1. bixbyite In2O3 (space group Ia-3), Ca on In's site, charge +1, spin 1, on the In site with 6 O at a mean 2.18 Å, about Ci symmetry: HSE06 (remark: a lower, rearranged state exists) total calcium spin population -0.01 electrons, total indium spin population -0.06 electrons, total oxygen spin population 2.07 electrons